Computed values

GGA-PBEsol gives the orthorhombic scandium aluminum nitride Sc2AlN3 (100) surface (#36) (5.3-Å-thick slab) a γ_surf of 1.58 J m-2.
GGA-PBEsol gives the (11-20) surface of L11 NiCu (R-3m) (4.9 Å film) a γ_surf of 2.39 J m-2.
MACE-MPA-0 (machine-learned potential) gives the (001) surface of ZnS2 (Pa-3) (12.0 Å film) a γ_surf of 0.20 J m-2.
GGA-PBEsol predicts that the orthorhombic ordered MoGe0.5Si1.5 (010) surface (#38) (9.1-Å-thick slab) has a γ_surf of 2.29 J m-2.